Relaxed structures from a DFT study of SiHI2 adsorbed on Si-terminated TaSi2(10-12) precovered with 15.7 F per nm²

They can include metastable forms and reference structures, such as a clean host or a free molecule. Learned potentials proposed many of the starting structures, and made any amorphous part.

A slab (F24HI2Si61Ta27), relaxed in rev-vdW-DF2 with the first 45 atoms held:
115
Lattice="14.3049 0 0 -4.6427 10.6756 0 0 0 25" pbc="T T F"
Si 10.787 1.638 6
Si 6.519 2.264 6.038
Si -0.298 5.197 6
Si 9.74 5.822 6.038
Si 2.923 8.755 6
Si -1.344 9.381 6.038
Si 13.721 0.529 6.488
Si 2.636 4.087 6.488
Si 5.857 7.646 6.488
Ta 8.317 0.564 6.88
Si 4.068 1.101 6.86
Ta 11.538 4.123 6.88
Si 7.289 4.66 6.86
Ta 0.454 7.681 6.88
Si 10.509 8.218 6.86
Ta 0.257 3.004 7.31
Ta 3.478 6.563 7.31
Ta 6.698 10.121 7.31
Ta 1.67 0.107 7.74
Ta 4.891 3.665 7.74
Ta 8.112 7.224 7.74
Si 9.069 3.049 7.759
Si -2.015 6.607 7.759
Si 1.205 10.166 7.759
Si 12.182 1.921 8.132
Si 1.098 5.48 8.132
Si 4.319 9.038 8.132
Si 6.761 2.045 8.581
Si 2.493 2.671 8.62
Si 9.981 5.604 8.581
Si 5.714 6.229 8.62
Si -1.103 9.162 8.581
Si 8.935 9.788 8.62
Si 9.695 0.936 9.069
Si -1.389 4.494 9.069
Si 1.831 8.053 9.069
Si 0.042 1.508 9.442
Si 3.263 5.067 9.442
Si 6.483 8.625 9.442
Ta 4.291 0.971 9.461
Ta 7.512 4.53 9.461
Ta 10.733 8.088 9.461
Ta 10.536 3.411 9.891
Ta -0.548 6.97 9.891
Ta 2.672 10.528 9.891
Ta 11.913 0.519 10.295
Ta 0.853 4.09 10.325
Si 8.287 6.985 10.345
Ta 4.092 7.649 10.311
Si 5.004 3.413 10.354
Si -2.804 10.545 10.375
Si 8.167 2.324 10.706
Si 11.384 5.897 10.729
Si 0.286 9.456 10.759
Si 6.021 6.019 11.139
Si 1.689 6.636 11.13
Si 9.182 9.602 11.129
Si 2.737 2.441 11.195
Si 4.954 10.222 11.224
Si 12.779 3.132 11.268
Si 5.665 1.325 11.658
Si 8.865 4.894 11.652
Si -2.187 8.492 11.679
Ta 0.292 1.358 11.963
Ta 6.747 8.489 12.01
Si 10.283 1.966 12.099
Ta 3.48 4.947 12.08
Si -0.823 5.528 12.121
Si 2.426 9.1 12.136
Ta 6.573 3.773 12.372
Ta 9.775 7.392 12.401
Ta 3.366 0.244 12.505
Ta 7.926 0.895 12.834
Si 4.387 7.397 12.837
Ta 11.103 4.506 12.888
Ta 0.131 7.983 12.875
Si 12.331 0.919 12.986
Si 1.136 4.466 13.17
F 0.714 2.837 13.548
F 7.972 7.453 13.5
F 7.311 10.001 13.585
Si 5.876 5.755 13.688
Si 2.231 6.784 13.811
Si 4.571 9.517 13.832
F 9.831 8.97 14.006
Si -3.929 10.561 14.014
F 3.074 1.875 14.144
Si 3.796 3.415 14.11
F 5.316 2.771 14.352
F -2.348 10.111 14.407
Si 8.008 3.516 14.477
F -1.28 7.419 14.534
Si 0.378 10.558 14.541
F 6.603 0.463 14.602
F 9.428 4.412 14.553
F 11.923 1.401 14.706
F 8.711 1.982 14.71
F 0.777 4.893 14.716
Si -2.46 6.205 14.769
F 0.715 8.97 14.934
Si 11.992 3.182 15.068
F 6.004 6.177 15.244
F 2.577 6.715 15.389
F 10.639 7.084 15.389
F 0.25 0.35 15.47
F 3.438 3.89 15.59
F -0.863 3.075 15.711
F 4.519 0.419 15.958
F 7.461 3.739 15.959
F -1.802 5.599 16.112
Si 4.895 9.112 16.23
F 10.971 3.084 16.294
H 4.374 7.757 16.53
I 7.256 9.174 16.863
I 8.236 0.026 17.563

A slab (F24HI2Si61Ta27), relaxed in rev-vdW-DF2 with the first 45 atoms held:
115
Lattice="14.3049 0 0 -4.6427 10.6756 0 0 0 25" pbc="T T F"
Si 10.787 1.638 6
Si 6.519 2.264 6.038
Si -0.298 5.197 6
Si 9.74 5.822 6.038
Si 2.923 8.755 6
Si -1.344 9.381 6.038
Si 13.721 0.529 6.488
Si 2.636 4.087 6.488
Si 5.857 7.646 6.488
Ta 8.317 0.564 6.88
Si 4.068 1.101 6.86
Ta 11.538 4.123 6.88
Si 7.289 4.66 6.86
Ta 0.454 7.681 6.88
Si 10.509 8.218 6.86
Ta 0.257 3.004 7.31
Ta 3.478 6.563 7.31
Ta 6.698 10.121 7.31
Ta 1.67 0.107 7.74
Ta 4.891 3.665 7.74
Ta 8.112 7.224 7.74
Si 9.069 3.049 7.759
Si -2.015 6.607 7.759
Si 1.205 10.166 7.759
Si 12.182 1.921 8.132
Si 1.098 5.48 8.132
Si 4.319 9.038 8.132
Si 6.761 2.045 8.581
Si 2.493 2.671 8.62
Si 9.981 5.604 8.581
Si 5.714 6.229 8.62
Si -1.103 9.162 8.581
Si 8.935 9.788 8.62
Si 9.695 0.936 9.069
Si -1.389 4.494 9.069
Si 1.831 8.053 9.069
Si 0.042 1.508 9.442
Si 3.263 5.067 9.442
Si 6.483 8.625 9.442
Ta 4.291 0.971 9.461
Ta 7.512 4.53 9.461
Ta 10.733 8.088 9.461
Ta 10.536 3.411 9.891
Ta -0.548 6.97 9.891
Ta 2.672 10.528 9.891
Ta 11.923 0.524 10.299
Si 5.026 3.438 10.335
Ta 0.834 4.067 10.26
Ta 4.093 7.667 10.316
Si 8.28 7.007 10.364
Si -2.814 10.552 10.36
Si 8.177 2.35 10.737
Si 11.381 5.908 10.729
Si 0.291 9.44 10.709
Si 5.954 6.044 11.146
Si 2.746 2.483 11.196
Si 1.728 6.666 11.22
Si 9.183 9.587 11.159
Si 12.777 3.101 11.275
Si 4.922 10.253 11.269
Si 8.915 4.902 11.609
Si 5.656 1.394 11.694
Si -2.195 8.479 11.654
Ta 6.755 8.5 11.911
Ta 0.33 1.382 11.974
Ta 3.56 4.937 11.982
Si 10.334 1.95 12.123
Si -0.804 5.458 12.113
Si 2.435 9.034 12.127
Ta 3.353 0.232 12.403
Ta 6.623 3.86 12.391
Ta 9.819 7.351 12.445
Si 1.246 4.459 12.834
Ta 0.093 7.968 12.833
Ta 7.885 0.996 12.892
Ta 11.126 4.494 12.891
Si 12.389 0.793 12.982
Si 4.483 8.06 13.018
Si 7 6.348 13.53
F 4.002 6.47 13.543
F 0.775 2.997 13.613
F 7.307 9.915 13.587
Si 1.02 10.295 13.725
F 9.888 8.94 14.015
Si -3.859 10.553 13.997
F 3.367 1.838 14.104
Si 3.908 3.451 14.067
F 8.611 6.678 14.158
F -2.251 10.125 14.346
F 5.464 3.035 14.522
Si 8.006 3.667 14.512
F 9.577 4.257 14.536
F -1.403 7.478 14.502
Si 4.198 9.89 14.575
F 12.069 1.375 14.679
Si -2.538 6.24 14.833
F 8.38 2.052 14.873
Si 12.111 3.158 15.032
F 6.266 6.488 14.972
Si 1.315 6.945 15.045
F 0.35 0.304 15.475
F 3.337 3.927 15.483
F 0.733 5.496 15.474
F 5.518 10.102 15.472
F 10.687 7.132 15.62
F -0.739 3.112 15.675
F 2.784 6.859 15.664
F 3.162 9.382 15.73
F 7.573 4.147 15.972
F -1.804 5.573 16.111
Si 0.572 10.629 16.094
H 3.824 0.46 16.257
F 11.107 3.021 16.272
I 0.27 8.317 17.197
I 6.559 1.26 17.657

A slab (F24Si60Ta27), relaxed in rev-vdW-DF2 with the first 45 atoms held:
111
Lattice="14.3049 0 0 -4.6427 10.6756 0 0 0 25" pbc="T T F"
Si 10.787 1.638 6
Si 6.519 2.264 6.038
Si -0.298 5.197 6
Si 9.74 5.822 6.038
Si 2.923 8.755 6
Si -1.344 9.381 6.038
Si 13.721 0.529 6.488
Si 2.636 4.087 6.488
Si 5.857 7.646 6.488
Ta 8.317 0.564 6.88
Si 4.068 1.101 6.86
Ta 11.538 4.123 6.88
Si 7.289 4.66 6.86
Ta 0.454 7.681 6.88
Si 10.509 8.218 6.86
Ta 0.257 3.004 7.31
Ta 3.478 6.563 7.31
Ta 6.698 10.121 7.31
Ta 1.67 0.107 7.74
Ta 4.891 3.665 7.74
Ta 8.112 7.224 7.74
Si 9.069 3.049 7.759
Si -2.015 6.607 7.759
Si 1.205 10.166 7.759
Si 12.182 1.921 8.132
Si 1.098 5.48 8.132
Si 4.319 9.038 8.132
Si 6.761 2.045 8.581
Si 2.493 2.671 8.62
Si 9.981 5.604 8.581
Si 5.714 6.229 8.62
Si -1.103 9.162 8.581
Si 8.935 9.788 8.62
Si 9.695 0.936 9.069
Si -1.389 4.494 9.069
Si 1.831 8.053 9.069
Si 0.042 1.508 9.442
Si 3.263 5.067 9.442
Si 6.483 8.625 9.442
Ta 4.291 0.971 9.461
Ta 7.512 4.53 9.461
Ta 10.733 8.088 9.461
Ta 10.536 3.411 9.891
Ta -0.548 6.97 9.891
Ta 2.672 10.528 9.891
Ta 11.909 0.517 10.312
Ta 0.852 4.092 10.324
Si 8.289 6.981 10.34
Ta 4.093 7.641 10.31
Si 5.006 3.411 10.356
Si -2.8 10.547 10.379
Si 8.17 2.318 10.714
Si 11.39 5.893 10.722
Si 0.29 9.457 10.762
Si 6.028 6.013 11.141
Si 1.691 6.638 11.136
Si 9.179 9.601 11.132
Si 2.735 2.441 11.19
Si 4.929 10.221 11.211
Si 12.777 3.129 11.272
Si 5.668 1.324 11.659
Si 8.863 4.886 11.652
Si -2.174 8.493 11.676
Ta 0.295 1.357 11.968
Ta 6.753 8.481 12.015
Si 10.281 1.974 12.116
Ta 3.477 4.939 12.063
Si -0.817 5.529 12.127
Si 2.449 9.117 12.121
Ta 6.569 3.778 12.39
Ta 9.798 7.383 12.389
Ta 3.374 0.246 12.509
Ta 7.929 0.899 12.867
Ta 11.101 4.517 12.889
Si 4.388 7.351 12.854
Ta 0.141 7.983 12.882
Si 12.344 0.878 12.998
Si 1.147 4.488 13.183
F 0.718 2.852 13.543
F 7.984 7.44 13.484
Si 4.638 9.566 13.602
F 7.354 9.97 13.633
Si 5.918 5.784 13.712
Si 2.254 6.818 13.85
F 9.868 8.939 13.987
Si -3.931 10.549 14.018
F 3.085 1.886 14.14
Si 3.812 3.422 14.102
F 5.334 2.768 14.34
F -2.346 10.13 14.421
Si 8.003 3.555 14.507
F -1.281 7.426 14.53
F 6.617 0.441 14.639
F 9.434 4.43 14.563
Si 0.383 10.562 14.554
F 11.923 1.393 14.697
F 8.661 2.008 14.75
F 0.815 4.904 14.738
Si -2.453 6.206 14.78
F 0.7 8.969 14.938
Si 11.998 3.179 15.052
F 6.062 6.239 15.254
F 2.645 6.771 15.415
F 10.657 7.073 15.431
F 0.199 0.294 15.468
F 3.471 3.905 15.582
F -0.852 3.067 15.682
F 4.518 0.426 15.966
F 7.459 3.809 15.983
F -1.763 5.586 16.099
F 10.984 3.085 16.282
